DFT results

PBE gives a neutral Al-site vacancy (V_Al) (site 3 of 5) in trigonal Al10MoTi (space group P312) (36-atom cell) (remark: doubtful) a near-Fermi-level density of states (DOS, window half-width ≈ 0.4 eV) of 0.591 states/eV per atom. WC gives tetragonal HfN2Zr (space group P4/mmm) a near-Fermi-level density of states (DOS, window half-width ≈ 0.4 eV) of 0.323 states/eV per atom.